Computed values

[GGA-PBEsol] alpha-cristobalite SiO₂ (101) surface carrying 4.9 × 10¹⁴ single silanols/cm², band of the Hf-O stretch of O bonded to Ga and Hf (mixed with the Ga-O stretch of O bonded to Ga and Hf; one mode per cell) at the reacting site after the step Ga-O-H* + HfCl4 → Ga-O-HfCl3* + HCl (earlier: GaMe3 binds at O-H and loses Me as CH4, then H2O replaces the grafted group's Me with OH, releasing CH4 (twice)), cell area 1.6 nm² (remark: not checked against measurements; another conformer than in r2SCAN+rVV10; the product may have lower forms; rough, from few k-points): IR band intensity per simulation cell (sum over both field directions parallel to the surface) = 140 km/mol